Compound & Case & Functional & Computed min. direct gap [eV] \\
\hline
rock-salt CsF & (110)-oriented surface, film 4.3 angstroms in thickness & PBE & 4.613 \\